Crystal & Space group & Method & Result & measured \\
\hline
Cs$_{11}$Sb$_{3}$O$_{13}$ & No. 1 & DFT (r2SCAN) & density ρ 4.40 g/cm³; ΔE vs. competing phases 37 meV/atom; atomization energy per atom 3.54 eV/atom & - \\
NbO$_{2}$ & No. 14 & DFT (r2SCAN) & density ρ 5.90 g/cm³; ΔE vs. competing phases -22 meV/atom; atomization energy per atom 6.83 eV/atom & NbO2 (I41/a): density 5.9 g/cm³ (X-ray); NbO2 (tetragonal, I41/a): cohesive energy 6.9272 eV per atom (0 K) \\
Cs$_{2}$AgYCl$_{6}$ & No. 225 & r2SCAN+rVV10 & density ρ 3.74 g/cm³; ΔE vs. competing phases -17 meV/atom; atomization energy per atom 3.93 eV/atom & - \\
Sr2CaAl2N4 & C2/c & DFT (r2SCAN) & density ρ 4.15 g/cm³; ΔE vs. competing phases 12 meV/atom; atomization energy per atom 4.80 eV/atom & - \\
Mg$_{3}$Ta$_{4}$O$_{12}$F$_{2}$ & No. 15 & DFT (r2SCAN) & density ρ 7.12 g/cm³; ΔE vs. competing phases 7 meV/atom; atomization energy per atom 6.70 eV/atom & - \\
half-Heusler ZrNiSn & - & DFT (r2SCAN) & density ρ 7.81 g/cm³; ΔE vs. competing phases -204 meV/atom; atomization energy per atom 5.29 eV/atom & density 7.81 g/cm³ (MgAgAs type, X-ray density, X-ray powder diffraction) \\
Sb$_{2}$SeS$_{2}$ & No. 11 & r2SCAN+rVV10 & density ρ 4.51 g/cm³; atomization energy per atom 3.17 eV/atom & - \\
Ru$_{4}$SbAs$_{3}$ & No. 6 & DFT (r2SCAN) & density ρ 9.68 g/cm³; ΔE vs. competing phases 67 meV/atom; atomization energy per atom 4.77 eV/atom; Fermi-level density of states 0.18 per eV per atom & - \\
CoRhAlGe$_{2}$ & No. 156 & DFT (r2SCAN) & density ρ 7.68 g/cm³; atomization energy per atom 4.63 eV/atom; Fermi-level density of states 0.259 per eV per atom & - \\
La$_{2}$SnO & No. 15 & HSEsol & density ρ 6.25 g/cm³; ΔE vs. competing phases 120 meV/atom & - \\
LiSrYMg$_{3}$N$_{4}$ & No. 156 & DFT (r2SCAN) & density ρ 3.93 g/cm³; ΔE vs. competing phases 26 meV/atom; atomization energy per atom 4.21 eV/atom & - \\
Ag$_{2}$BeSiSe$_{2}$S$_{2}$ & No. 7 & r2SCAN+rVV10 & density ρ 4.83 g/cm³; ΔE vs. competing phases 54 meV/atom; atomization energy per atom 3.88 eV/atom & - \\
La$_{3}$Si$_{4}$ & No. 71 & DFT (r2SCAN) & density ρ 5.23 g/cm³; ΔE vs. competing phases -6 meV/atom; atomization energy per atom 5.13 eV/atom; Fermi-level density of states 0.53 per eV per atom & - \\
Sb$_{3}$AtI$_{9}$Br$_{5}$Cl$_{18}$ & No. 1 & rev-vdW-DF2 & density ρ 3.77 g/cm³; ΔE vs. competing phases 30 meV/atom & - \\
Th$_{3}$(BO$_{3}$)$_{4}$ & No. 220 & DFT (r2SCAN) & density ρ 6.98 g/cm³; ΔE vs. competing phases 279 meV/atom; atomization energy per atom 7.10 eV/atom & - \\
Sr5Ti4NbN10 & P4/n & r2SCAN+rVV10 & density ρ 4.90 g/cm³; ΔE vs. competing phases 14 meV/atom; atomization energy per atom 5.80 eV/atom; Fermi-level density of states 0.11 per eV per atom & - \\
LiGd$_{2}$SiB$_{3}$O$_{10}$ & No. 2 & DFT (r2SCAN) & density ρ 5.50 g/cm³; ΔE vs. competing phases -2 meV/atom; atomization energy per atom 6.67 eV/atom & - \\
PdIn$_{7}$V$_{7}$O$_{28}$(SO$_{4}$) & No. 1 & DFT-PBEsol & density ρ 4.66 g/cm³; ΔE vs. competing phases 20 meV/atom & - \\
NiIr$_{3}$ & No. 194 & DFT (r2SCAN) & density ρ 19.48 g/cm³; ΔE vs. competing phases 98 meV/atom; atomization energy per atom 6.42 eV/atom; Fermi-level density of states 0.79 per eV per atom & - \\
Ni2MoO6 & Pbcn & r2SCAN+U & density ρ 5.39 g/cm³; ΔE vs. competing phases 136 meV/atom & - \\
MoAs2Te2 & P3m1 & r2SCAN+rVV10 & density ρ 6.44 g/cm³; ΔE vs. competing phases 9 meV/atom; atomization energy per atom 3.60 eV/atom & - \\
TaWB$_{2}$ & No. 11 & DFT (r2SCAN) & density ρ 14.91 g/cm³; ΔE vs. competing phases 17 meV/atom; atomization energy per atom 7.68 eV/atom; Fermi-level density of states 0.33 per eV per atom & - \\
Hf$_{2}$TiO$_{6}$ & No. 14 & DFT (r2SCAN) & density ρ 8.30 g/cm³; ΔE vs. competing phases 30 meV/atom; atomization energy per atom 7.44 eV/atom & - \\
Fe$_{5}$Al$_{8}$ & No. 87 & DFT (r2SCAN) & density ρ 4.77 g/cm³; ΔE vs. competing phases 72 meV/atom; atomization energy per atom 4.18 eV/atom; Fermi-level density of states 0.35 per eV per atom & - \\
Ta$_{2}$C & No. 186 & DFT-PBEsol & density ρ 15.17 g/cm³; ΔE vs. competing phases 38 meV/atom; Fermi-level density of states 0.30 per eV per atom & Ta2C (P-3m1): density 15.1 g/cm³ (298 K) \\
LiCu$_{6}$O$_{8}$F & No. 160 & DFT (r2SCAN) & density ρ 5.09 g/cm³; atomization energy per atom 3.95 eV/atom; Fermi-level density of states 0.243 per eV per atom & - \\
BiScS$_{3}$ & No. 161 & DFT (r2SCAN) & density ρ 4.84 g/cm³; ΔE vs. competing phases 38 meV/atom; atomization energy per atom 4.31 eV/atom & - \\
CuCdScS$_{3}$ & No. 160 & DFT (r2SCAN) & density ρ 4.31 g/cm³; ΔE vs. competing phases 57 meV/atom; atomization energy per atom 4.18 eV/atom & - \\
K$_{2}$Sn$_{2}$O$_{3}$ & No. 92 & r2SCAN+rVV10 & density ρ 4.19 g/cm³; ΔE vs. competing phases -45 meV/atom; atomization energy per atom 4.11 eV/atom & K2Sn2O3 (rhombohedral, R-3m): density 3.98 g/cm³ \\
Pu4MnFe3Si4 & P-42m & DFT (r2SCAN) & density ρ 10.20 g/cm³; ΔE vs. competing phases 56 meV/atom; atomization energy per atom 4.49 eV/atom; Fermi-level density of states 0.79 per eV per atom & - \\
Li$_{2}$Ni$_{5}$O$_{6}$ & No. 164 & r2SCAN+U+rVV10 & density ρ 5.87 g/cm³; ΔE vs. competing phases 28 meV/atom & - \\
Mn$_{2}$Sb & No. 63 & DFT (r2SCAN) & density ρ 6.78 g/cm³; ΔE vs. competing phases 124 meV/atom; atomization energy per atom 3.04 eV/atom; Fermi-level density of states 0.68 per eV per atom & Mn2Sb (tetragonal, P4/nmm): density 7 g/cm³ (298 K) \\